First-principles data

Mn5FeCo4 (P4/mmm) by SOGGA => formation energy 0.0 eV per atom
FeSbO4 (I41md) by SCAN+rVV10 (remark: doubtful: it includes the strain energy of another functional's geometry) => formation energy -1.6 eV per atom